Calculated properties

TiMoCu2 [P-6m2]; EAM (force field) (remark: doubtful: it relaxed to a cell whose proportions differ from the given one's by over 8%); shear modulus (Hill average) 28.26 GPa; Young's modulus (Hill average) 76.58 GPa; elastic constant C11 123.0 GPa; elastic constant C12 91.73 GPa; elastic constant C13 49.07 GPa; elastic constant C33 165.4 GPa
BaCu2S2 [I4/mmm]; r2SCAN+rVV10; mean electron effective mass 0.28 m_e
ScInN2 [R3m]; PBE; mean electron effective mass 0.21 m_e
tetragonal ordered Hf0.5Ti0.5C [P4/mmm, #123]; PBE; volume 11.5 Å³/atom